{"formula": "Hf4Ru7Ge6", "sg": "Im-3m, no. 229", "case": "neutral vacancy on the Ru sublattice (12-fold site), 34-atom cell, μi = μi(pure element)", "xc": "PBEsol", "formation enthalpy [eV]": 1.79}
{"formula": "TiV5", "sg": "C2/m, no. 12", "case": "Hf incorporated on the Ti sublattice, 1 in every 4 substituted", "xc": "optB86b-vdW", "remark": "doubtful: it includes the strain energy of another functional's geometry", "energy of substitution [eV]": 0.41}
{"formula": "CaSc4Zn5", "sg": "P4/mmm, no. 123", "case": "(101) surface, film thickness 13.2 Å", "xc": "PET-OMat-S (machine-learned potential)", "specific surface energy [J/m²]": 1.17}
{"formula": "HfTaSi", "sg": "P4/mbm, no. 127", "xc": "r2SCAN+SOC", "density of states within about 0.4 eV of the Fermi energy [states/eV per atom]": 0.479}